Calculated properties

compound	space group	method	remark	result	lab value
RbK2Au3Sb2	R-3m	AFQMC on cohesion (against r2SCAN+rVV10)	-	ΔE_coh (AFQMC − DFT) -0.16 eV atom⁻¹	-
Eu₃Si₄P₆	P2₁/m, No. 11	r2SCAN	-	formation energy per atom -0.77 eV atom⁻¹	-
Li₄Ca(BO₃)₂	Pnnm, No. 58	HSE06	-	calculated lowest direct bandgap 6.66 eV; ρ 2.39 g/cm3; decomposition energy ΔEd (compound minus competing phases) -11 meV per atom	-
pyrite-type SiO₂	Pa3̄, No. 205	r2SCAN	-	shear modulus G 243 GPa; elastic modulus (E) 592 GPa	SiO2 (amorphous): shear modulus 31.4 GPa (296 K), Young's modulus 75 GPa (fibre)
Cd₄Te₂SeS	I4̄2m, No. 121	HSE06	-	calculated band gap Eg 1.34 eV	-
D019 Ti₃Al	-	r2SCAN with the coupling to phonons	-	γ (r2SCAN) 5.58 mJ/(mol K²)	-
half-Heusler LiMgP (211)	-	r2SCAN	perhaps lowered by a distortion	surface energy 0.16 J m⁻²	-
Zr₄Ir (310)	I4/m, No. 87	r2SCAN+rVV10	-	vacuum work function 4.16 eV	-